First-principles data

Calculations on the etch step *Hf + *OH + HF(g) + NH3(g) → *Hf-F + H2O(g) + NH3(g) (HF turning OH into H2O, with NH3 as the proton's relay) on hydroxylated HfO<sub>2</sub>(-111) in the monoclinic phase, with terminal OH at 2.3 per nm², bridging OH at 2.3 per nm² and H<sub>2</sub>O at 2.3 per nm² (periodic surface cell, 1.31 nm² in area) with r2SCAN+rVV10 (remark: not checked against measurements; a better way to the gas may need less; the product is barely a minimum) yield a total desorption energy of both gaseous products of 1.86 eV.